{"compound": "GeSi4", "space_group": "R3m", "system": "+3% uniaxial strain along [11-20]", "method": "DFT (PBEsol)", "strain-induced change in total energy [meV/atom]": 8.416, "uniaxial stress (+ tensile, − compressive) [GPa]": 4.316}
{"compound": "As4Ga5P", "space_group": "R3m", "system": "+2% (0001) biaxial strain", "method": "GFN1-xTB (tight binding)", "strain-induced change in total energy [meV/atom]": 6.863, "average of the two in-plane principal stresses (tension taken as positive) [GPa]": 2.267}
{"compound": "Bi3SeTe2", "space_group": "P3m1", "system": "+1% (0001) biaxial strain", "method": "GFN1-xTB (tight binding)", "strain-induced change in total energy [meV/atom]": 0.993, "average of the two in-plane principal stresses (tension taken as positive) [GPa]": 0.532}
{"compound": "MoGeSi", "space_group": "I4mm", "system": "+3% biaxial strain in the (001) plane, other dimensions held", "method": "DFT (PBEsol)", "strain-induced change in total energy [meV/atom]": 35.15, "average of the two in-plane principal stresses (tension taken as positive) [GPa]": 12.56}
{"compound": "GeO8Si3", "space_group": "C2", "system": "+4.5% (001) biaxial strain", "method": "rigid-ion Morse (force field)", "strain-induced change in total energy [meV/atom]": 4.156, "average of the two in-plane principal stresses (tension taken as positive) [GPa]": 0.573}
{"compound": "Al3AsGa3P5", "space_group": "P3m1", "system": "+0.5% (0001) biaxial strain", "method": "GFN1-xTB (tight binding)", "strain-induced change in total energy [meV/atom]": 0.492, "average of the two in-plane principal stresses (tension taken as positive) [GPa]": 0.715}
{"compound": "cubic perovskite caesium lead fluoride", "system": "ε_[111] = -1%, uniaxial", "method": "MACE-MPA-0 (machine-learned potential)", "strain-induced change in total energy [meV/atom]": 0.230, "uniaxial stress (+ tensile, − compressive) [GPa]": -0.316}
{"compound": "wurtzite gallium mononitride", "system": "-1.5% (11-20) biaxial strain", "method": "GFN1-xTB (tight binding)", "strain-induced change in total energy [meV/atom]": 3.732, "average of the two in-plane principal stresses (tension taken as positive) [GPa]": -3.118}
{"compound": "hcp iridium", "system": "+2% equibiaxial strain in (0001), other strain components zero", "method": "PET-MAD-S 1.6 (machine-learned potential)", "strain-induced change in total energy [meV/atom]": 21.86, "average of the two in-plane principal stresses (tension taken as positive) [GPa]": 11.73}
{"compound": "TiMo3CN3", "space_group": "P3m1", "system": "+1.6% biaxial strain in the (0001) plane, other dimensions held", "method": "PET-OMAD-S (machine-learned potential)", "strain-induced change in total energy [meV/atom]": 10.74, "average of the two in-plane principal stresses (tension taken as positive) [GPa]": 10.58}
{"compound": "SSe2TeZn4", "space_group": "Pmm2", "system": "ε_[100] = +2%, uniaxial", "method": "MACE-MPA-0 (machine-learned potential)", "strain-induced change in total energy [meV/atom]": 1.910, "uniaxial stress (+ tensile, − compressive) [GPa]": 1.240}
{"compound": "AlGa3N4", "space_group": "P3m1", "system": "-0.5% (0001) biaxial strain", "method": "GFN1-xTB (tight binding)", "strain-induced change in total energy [meV/atom]": 0.432, "average of the two in-plane principal stresses (tension taken as positive) [GPa]": -1.090}